DFT results

compound  space group  case  functional  E_form [eV]
Al3 Fe1 Lu2  R-3m  neutral vacant Fe site (Va_Fe), relative to the pure elements, supercell of 24 atoms  MACE-MPA-0 (machine-learned potential)  1.0